Computed values

[DD-r²SCANH with spin-orbit coupling] Ag2ZnBr2Cl2 (C2): offset of the lowest direct gap above the band gap computed with DD-r²SCANH = 0.00 eV
[DD-r²SCANH] magnesium tetraboride (Pnma): offset of the lowest direct gap above the band gap computed with DD-r²SCANH = 0.44 eV